First-principles data

reaction cyclo[CH2CHCHCHCHCH]* → C6H6* + H* on Si-terminated C54-TiSi2(111)
functional: r2SCAN+rVV10//rev-vdW-DF2
remark: not checked against measurements
reaction energy relative to isolated adsorbed species, without coadsorbate interactions: -0.55 eV

hydrogenated amorphous silicon carbonitride (SiCN:H) with 21% H (modelled as Si46N32C26H28), reaction Si-H + NH3 → Si-NH2 + H2 of one molecule with one Si-H bond, at one 1.49 Å bond picked for a low transition state, with the attacked Si bonded to 1 H and 3 N, and the leaving H to 1 Si, with the molecule beside it, before it reacts
functional: r2SCAN+rVV10
remark: the glass is a bond-switching model
net Bader charge of the silicon atom under attack: 2.97 e
partial charge (Bader) on the leaving H: -0.67 e
Bader effective charge of the N atom originating from the molecule: -1.23 e
Bader effective charge of the H atom that undergoes transfer: 0.39 e

gas-phase reaction Sn(iPrCp)2 → Sn(iPrCp) + iPrCp
functional: PBE0-D3(BJ)
smallest Sn-C interatomic distance to the leaving ligand in the reactant: 2.568 Å
max. Sn-C bond length, leaving ligand in reactant: 2.844 Å
total Mayer-Wiberg bond order to the leaving ligand: 0.97
Q_Bader(L), L = leaving ligand, reactant geometry: -0.50 e
electronic dissociation energy with fragments kept at their geometries in the reactant: 310 kJ/mol

cubic gallium(III) arsenide, B dopant on an As site, charge 0, C3v symmetry, local vibrational mode: the highest of 2, 2-fold degenerate
functional: HSE06 at r2SCAN's lattice
ω_harm (64-site cell, 1 k-point): 624 cm⁻¹

Σ27 (115)[1-10] symmetric tilt grain boundary in fcc Ir
functional: RPBE
remark: not checked against measurements
ideal work of separation: 3.81 J/m2

EtSH adsorbed on aminated monoclinic HfO2(001), with 3.8 bridging NH2 and 3.8 bridging OH per nm², coverage 0.95 per nm², intact
functional: HSE06-D3//r2SCAN+rVV10
remark: not checked against measurements; the surface is metastable, as it has a lower form
E_ad (negative values indicate attraction to the surface): -0.78 eV

CH₂CO* dissociation to CH₂C* + O* at the (110) surface of tungsten
functional: harmonic transition-state theory on rev-vdW-DF2
remark: this method missed its lab check on barriers
log10(k_1/s⁻¹), forward step, T = 200 °C: 10.2
log10(k_1/s⁻¹), forward step, T = 300 °C: 10.8
log10(k_1/s⁻¹), forward step, T = 400 °C: 11.3
log10 k_b (s⁻¹ per site, unit coverages) at 300 °C: -4.3
log10 of the probability of reaction per surface impingement from the gas at 300 °C: 0.0

β-Si3N4(0001) with 6.0 NH2 and 6.0 NH per nm², Si atom (in C5H13O2Si; bonded to 2 O and C, and to N of the surface) of the adsorbed product of the step N-H* + Si(nPr)(OMe)3 → N-Si(nPr)(OMe)2* + MeOH, coverage 0.67 per nm²
functional: PBEsol ΔSCF on r2SCAN+rVV10 geometries
remark: not checked against measurements; the product may have lower forms
core-level Si 2p3/2 binding-energy shift (relative to Si bonded to 3 O and C in gaseous Si(nPr)(OMe)3): -1.56 eV